Simulation summary

N on O's site in amorphous InGaZnO4 of low density (4.75 g/cm³), charge 0, with N bonded to Ga at 1.86 Å, In at 2.09 Å, In at 2.13 Å by r2SCAN (remark: a learned potential made the glass) -> QTAIM charge of that N atom -1.14 e